When Tl2H2TeSe (P-1) is calculated with PBEsol+D3(BJ) (remark: doubtful: it includes the strain energy of another functional's geometry), the energy of mixing from TlHSe and TlHTe in the P-1 structure is 4.611 meV/atom.